First-principles data

Eu2O2(SO4) (europium oxysulfate) (space group C2/c)
functional: BEEF-vdW
lattice parameter along the a axis: 13.963 angstrom
lattice parameter b: 4.290 angstrom
lattice parameter c: 8.356 angstrom
β angle: 107.86 °